Computed values

When W3CrLi4O12 in P1, #1 is calculated with r2SCAN+U, the hole mass along the a-axis is 1.9 mₑ, the b-axis hole effective mass is 8.5 mₑ and the out-of-plane hole effective mass (⊥ ab) is 49 mₑ.
We ran r2SCAN+rVV10 on Rb2LiLuCl6 in Fm-3m and found that its E(VB) − E(VB−1) is 0.00 eV.
We ran r²SCAN on ZnNiZrSc in F-43m, #216 and found that its bulk modulus B is 112 GPa.
We ran r²SCAN on CdPd2F6 in P-1 and found that its nearest-neighbour Pd–F distance is 1.95 Å and its nearest-neighbour Cd–F distance is 2.18 Å.